[derived from HSE06, and from the study of self-trapping (r2SCAN+rVV10, with the carrier's self-interaction removed), with any spin-orbit correction] S6O17 (P1, No. 1): calculated Eg (incl. any SOC shift) − STH level depth = 2.96 eV
[DFT-r2SCAN] CuP15 (P-1, No. 2), spin polarization neglected: average volume per atom = 22.0 Å^3/atom